Calculated properties

Calculations on C8H8N2O2 [C2/c] (at 4.5 GPa) with OFR2 (remark: doubtful) yield an orientationally averaged effective hole mass (harmonic average) of 2.296 mₑ.
Calculations on KAu2PSe4 [I222] with MGGAC yield an orientationally averaged effective hole mass (harmonic average) of 0.542 mₑ.
With PBEsol+D3(BJ), we obtain for PbGeIn2F10 [C2] an orientationally averaged effective hole mass (harmonic average) of 3.836 mₑ.
Calculations on pyrite-type titanium dioxide with WC yield an orientationally averaged effective hole mass (harmonic average) of 0.713 mₑ. Experimentally, TiO2 (anatase, I41/amd) has a hole mass of 0.8 m_e.
With r2SCAN, we obtain for Zn2Al2N2SO [Pm] an orientationally averaged effective hole mass (harmonic average) of 0.575 mₑ.
Calculations on HgCdBeSe3 [P3m1, no. 156] (-1% (0001) biaxial strain) with r2SCAN yield an orientationally averaged effective hole mass (harmonic average) of 0.218 mₑ, an elastic strain energy of 1.452 meV per atom and an average in-plane stress (tensile positive) of -0.851 GPa.
Calculations on Hg3Cd4S6Se [R3m, no. 160] with r2SCAN yield an orientationally averaged effective hole mass (harmonic average) of 0.190 mₑ.
With TM, we obtain for NbZrLaO6 [P-31c, no. 163] (cell parameters taken from LaTiNbO6) an orientationally averaged effective hole mass (harmonic average) of 0.987 mₑ.